rhombohedral HgNO3 in R3m was studied in PBEsol+D3(BJ), where its DOS within ~0.2 eV of E_F equals 0.239 states/eV per atom. PtSn4 in Ccce (-3.6% biaxial strain in the (001) plane) was studied in PBEsol, where its DOS within ~0.2 eV of E_F equals 0.296 states/eV per atom. rhombohedral Hf4TiC2N3 in R3m was studied in rSCAN, where its DOS within ~0.2 eV of E_F equals 0.245 states/eV per atom. Within revPBE, HfZrTi2N4 in Cmmm is found to have a DOS within ~0.2 eV of E_F of 0.425 states/eV per atom. An ultrathin sheet of Nb3I8 was studied in LDA (remark: doubtful: the average over energy may be far from the value at the Fermi level itself, and can even change the other way), where its DOS within ~0.2 eV of E_F equals 0.489 states/eV per atom. LaGdV2O6 in P4/mmm (at 4 GPa) was studied in r2SCAN (remark: not the ground state; doubtful), where its DOS within ~0.2 eV of E_F equals 0.814 states/eV per atom and its DOS spin polarization near E_F equals 40.81 %. D023 ZrAl3 was studied in LDA, where its DOS within ~0.2 eV of E_F equals 0.257 states/eV per atom. tetragonal Hf2Ag in I4/mmm (under 3 GPa pressure) was studied in SCAN, where its DOS within ~0.2 eV of E_F equals 0.363 states/eV per atom and its mean magnitude of the group velocity on the Fermi surface equals 5.123 10⁵ m/s.